Crystal, Symmetry, Theory, Remark, Highest Γ-point phonon frequency [cm^-1]
Cr₂AuSe₄, Fd3̄m, PBEsol, without LO-TO splitting, 280